| crystal | symmetry | case | theory | result | experiment |
|---|---|---|---|---|---|
| orthorhombic CaU2O6 | Immm | - | HSE | calculated bandgap energy 2.56 eV | - |
| orthorhombic ZnPdPt2O6 | Cmmm | - | r²SCAN | volume per atom 11.2 Å³ per atom | - |
| tetragonal W4Mo5 | I4/mmm | - | r²SCAN | enthalpy of formation 0.00 eV per atom | - |
| rhombohedral Zn8In7BiP8S8 | R3m | - | B3LYP | magnetic moment 0.00 μB/atom | - |
| Mn3GaC | Pm-3m | - | r2SCAN+rVV10 | shear elastic modulus 71 GPa; elastic modulus 178 GPa | - |
| LiCuIn2Se4 | I-4 | - | r²SCAN | lowest energy change on exchanging the positions of two dissimilar atoms -0.02 eV | - |
| langasite-type La3Ga5SnO14 | - | - | HSE | calculated minimum direct band gap 5.31 eV | band gap = 4.6 eV (langasite family) |
| Fe5Co2 | R-3m | - | OFR2 | density ρ 8.44 g/cm^3; total DOS at the Fermi energy 0.39 per eV per atom | - |
| Zr2Ge | I4/mcm | - | BEEF-vdW | enthalpy of formation -0.72 eV per atom | - |
| monoclinic Nb3Rh7 | C2/m | - | r²SCAN | B0 261 GPa | - |
| K4OBr2 | I4/mmm | - | r2SCAN+rVV10 | density ρ 2.60 g/cm^3; energy above the convex hull of competing phases 2 meV per atom; atomisation energy per atom 3.01 eV per atom | - |
| bixbyite In2O3 | Ia-3 | interstitial Cu | r2SCAN, against HSE06's band edges | deepest defect transition level, from the nearer of the VBM and CBM 1.22 eV | - |